Simulation summary

Crystal  Symmetry  System  Theory  Mean nearest-neighbour distance [Å]  Mean bond length between the Hg site and its 6 nearest neighbours [Å]
rhombohedral Hg2SSe  R-3m  on the lattice of Pb2SSe  PBEsol  2.983  3.001